Formula, Symmetry, Theory, Remark, Result
HfIr6Zn5, Cmmm, r²SCAN, -, interband ε_2 averaged over 800–2500 nm 24
B1 zirconium(III) nitride, -, r²SCAN, -, N(E_F) 0.32 per eV per atom
triclinic C17H15N7O, P-1, r2SCAN+rVV10, -, electron density-of-states effective mass 6.0 mₑ; N_c at room temperature 3.7e+20 per cm³; energy separation to the next conduction band 0.08 eV; m_h* 4.4 mₑ; hole density-of-states effective mass 9.4 mₑ; effective DOS N_v (T = 300 K) 7.2e+20 per cm³
Rb3Y2NpSe6, C2/m, r2SCAN+rVV10, -, electron mass parallel to the b-axis 0.49 mₑ; electron effective mass in a direction tilted 4 degrees from the a axis 0.55 mₑ; effective electron mass at 4° to the ab-plane normal 0.72 mₑ
orthorhombic Fe2NiIr3, Cmmm, r²SCAN, -, V/N 13.0 Å³ per atom
monoclinic Cd3AsIBr2, Pm, r2SCAN+rVV10, -, electron density-of-states effective mass 0.17 mₑ; N_c at room temperature 1.8e+18 per cm³; energy separation to the next conduction band 0.91 eV; m_h* 0.39 mₑ; hole density-of-states effective mass 0.93 mₑ; effective DOS N_v (T = 300 K) 2.3e+19 per cm³
orthorhombic Sr5Ti4MoO15, Cmmm, r2SCAN+U, -, ΔE_f -3.29 eV per atom
wattersite Hg5CrO6, -, r2SCAN+U, -, occupation n_5d per Hg atom 9.9; normalized first moment of the occupied Hg 5d projected density of states about the VBM -5.35 eV; occupation n_3d per Cr atom 3.9; normalized first moment of the occupied Cr 3d projected density of states about the VBM -3.94 eV; occupation n_2p per O atom 4.9; normalized first moment of the occupied O 2p projected density of states about the VBM -2.60 eV
Ag5Se, Cmmm, r²SCAN, -, unscreened Drude plasma frequency ħω_p 4.87 eV; minimum Drude plasma frequency over polarization directions 4.33 eV; lowest plasmon frequency 10.65 eV; quasi-static Q_LSPR (−ε_1/ε_2) at 633 nm 0.10; solar absorptance α_s (opaque) 45 %; visible light transmittance of a 10 nm film 30 %
tetragonal YSc2GaN, P4/mmm, r²SCAN, "metallic, and in good metals electrons carry most of the heat", "B/G ratio 1.30; longitudinal speed of sound 6.79 km s⁻¹; transverse sound velocity 4.18 km s⁻¹; average sound speed v_avg 4.61 km s⁻¹; θ_Debye 521 K; κ_ph,min 1.2 W/m·K"
monoclinic VCrAs4, Cm, r²SCAN, -, bulk elastic modulus 95 GPa
monoclinic Hg3TeS2, Cc, r2SCAN+rVV10, -, second-order elastic constant C11 76.2 GPa; second-order elastic constant C12 45.0 GPa; second-order elastic constant C13 39.7 GPa; second-order elastic constant C22 74.5 GPa; second-order elastic constant C23 41.7 GPa; second-order elastic constant C33 77.8 GPa